formula  system  theory  remark  result
subsurface interstitial O under the Al-terminated Al3Ti(110) surface  the most weakly bound atom of an adsorbed layer of 10.0 O atoms/nm² (7 per cell), with the others left on the surface, most stable site 2.15 to 5 Å deep  rev-vdW-DF2  the layer reconstructs the surface, and other reconstructions may be lower  vibrational frequency of O in the fixed host (lowest of three modes) 341 cm⁻¹; vibrational frequency of O in the fixed host (middle of three modes) 365 cm⁻¹; vibrational frequency of O in the fixed host (highest of three modes) 426 cm⁻¹
subsurface oxygen occupying an interstitial position in Si-terminated CoSi2(111)  2 O* per cell, areal density 4.0 nm⁻², weakest-binding one moved to its minimum-energy site in the first 2.58 Å under the surface, other O* staying adsorbed  rev-vdW-DF2  -  vibrational frequency of O in the fixed host (lowest of three modes) 207 cm⁻¹; vibrational frequency of O in the fixed host (middle of three modes) 573 cm⁻¹; vibrational frequency of O in the fixed host (highest of three modes) 665 cm⁻¹
interstitial O atom in the subsurface layers of the Al/Sc-terminated Al3Sc(111) slab  O coverage 10.3 atoms/nm² (9 per cell), most weakly bound atom at its most stable site 2.15–4.3 Å below the surface, the rest staying adsorbed  rev-vdW-DF2  the layer reconstructs the surface, and other reconstructions may be lower  vibrational frequency of O in the fixed host (lowest of three modes) 352 cm⁻¹; vibrational frequency of O in the fixed host (middle of three modes) 459 cm⁻¹; vibrational frequency of O in the fixed host (highest of three modes) 485 cm⁻¹
transition state for O penetration into the Al-terminated RuAl(100) surface  1.4 × 10¹⁴ O atoms/cm², between the preferred adsorption site and the preferred site up to 2.15 Å below the surface  rev-vdW-DF2  -  vibrational frequency of O in the fixed host (lower of two modes across the path) 309 cm⁻¹; vibrational frequency of O in the fixed host (higher of two modes across the path) 607 cm⁻¹
added oxygen atom in amorphous W2C  in one cell, at the most stable site, with nearby atoms W 2.12, W 2.17, W 2.18, W 2.18, W 2.23 Å away  r2SCAN  a learned potential made the glass  vibrational frequency of O in the fixed host (lowest of three modes) 424 cm⁻¹; vibrational frequency of O in the fixed host (middle of three modes) 447 cm⁻¹; vibrational frequency of O in the fixed host (highest of three modes) 564 cm⁻¹
O/Ir(111)  O coverage 10.3 atoms/nm² (6 per cell), most weakly bound adatom at its most stable site, the rest staying adsorbed  rev-vdW-DF2  -  vibrational frequency of O in the fixed host (lowest of three modes) 392 cm⁻¹; vibrational frequency of O in the fixed host (middle of three modes) 404 cm⁻¹; vibrational frequency of O in the fixed host (highest of three modes) 510 cm⁻¹
O/Cu(100)  O at 1.7 at./nm², strongest binding site  rev-vdW-DF2  -  vibrational frequency of O in the fixed host (lowest of three modes) 314 cm⁻¹; vibrational frequency of O in the fixed host (middle of three modes) 333 cm⁻¹; vibrational frequency of O in the fixed host (highest of three modes) 337 cm⁻¹
subsurface oxygen occupying an interstitial position in Al-terminated theta-CuAl2(001)  O coverage 9.6 atoms/nm² (7 per cell), most weakly bound atom at its most stable site 2.15–5 Å below the surface, the rest staying adsorbed  rev-vdW-DF2  the layer reconstructs the surface, and other reconstructions may be lower; a whole plane shifted sideways, so it may depend on the slab's size  vibrational frequency of O in the fixed host (lowest of three modes) 349 cm⁻¹; vibrational frequency of O in the fixed host (middle of three modes) 401 cm⁻¹; vibrational frequency of O in the fixed host (highest of three modes) 506 cm⁻¹
subsurface O interstitial in Rh(111)  6 O* per cell, areal density 10.6 nm⁻², weakest-binding one moved to its minimum-energy site in the first 2.15 Å under the surface, other O* staying adsorbed  rev-vdW-DF2  -  vibrational frequency of O in the fixed host (lowest of three modes) 510 cm⁻¹; vibrational frequency of O in the fixed host (middle of three modes) 578 cm⁻¹; vibrational frequency of O in the fixed host (highest of three modes) 691 cm⁻¹
subsurface O interstitial in Ru(10-10)  1.4 × 10¹⁴ O atoms/cm², most stable position down to a depth of 2.15 Å  rev-vdW-DF2  -  vibrational frequency of O in the fixed host (lowest of three modes) 474 cm⁻¹; vibrational frequency of O in the fixed host (middle of three modes) 513 cm⁻¹; vibrational frequency of O in the fixed host (highest of three modes) 614 cm⁻¹
added oxygen atom in amorphous W2N  single cell, lowest-energy site, W neighbors at 2.05, 2.10, 2.11 and 2.17 Å  r2SCAN  a learned potential made the glass  vibrational frequency of O in the fixed host (lowest of three modes) 386 cm⁻¹; vibrational frequency of O in the fixed host (middle of three modes) 466 cm⁻¹; vibrational frequency of O in the fixed host (highest of three modes) 569 cm⁻¹
subsurface interstitial O under the Al-terminated γ-TiAl(110) surface  indices of the four-atom cell, 1.5 O atoms/nm², most stable site up to 2.15 Å deep  rev-vdW-DF2  -  vibrational frequency of O in the fixed host (lowest of three modes) 352 cm⁻¹; vibrational frequency of O in the fixed host (middle of three modes) 450 cm⁻¹; vibrational frequency of O in the fixed host (highest of three modes) 486 cm⁻¹